Al$_2$SSe$_2$ (Imm2, orthorhombic), lattice parameters set to Ga$_2$SSe$_2$ values by PET-OMAD-S (machine-learned potential) -> lowest zone-center optical phonon frequency (negative if imaginary) 101.7 cm-1
MnAlF5 (Immm), +1.6% biaxial strain in the (100) plane by CHGNet 0.3.0 (machine-learned potential) -> lowest zone-center optical phonon frequency (negative if imaginary) 38.90 cm-1